Calculated properties

Q: What does HSE06 give for Tc on Hf's site in monoclinic HfO2 (charge -2, spin 1/2, about C1 symmetry, nucleus: Hf with 7 O at 2.03 to 2.27 Å, 3.13 Å from the atom with the most spin) (remark: hardly checked against measurements for such a metal; the isotropic part lacks core polarization)?
A: The Hf-177 isotropic HFCC is 10.6 MHz and the ¹⁷⁷Hf anisotropic hyperfine parameter b (A∥ = a + 2b) is -0.18 MHz.

Q: What does HSE06 give for the Ga_{Hf}–H_{i} pair in ordered Hf0.5Zr0.5O2 in Pc, No. 7 (polar orthorhombic phase, Hf and Zr in alternate (001) planes, charge +1, spin 1/2, about C1 symmetry, nucleus: Hf with 7 O at 2.02 to 2.23 Å, 2.02 Å from the atom with the most spin) (remark: a lower, rearranged state exists; the isotropic part lacks core polarization)?
A: The Hf-177 isotropic HFCC is -25.8 MHz and the ¹⁷⁷Hf anisotropic hyperfine parameter b (A∥ = a + 2b) is 0.66 MHz.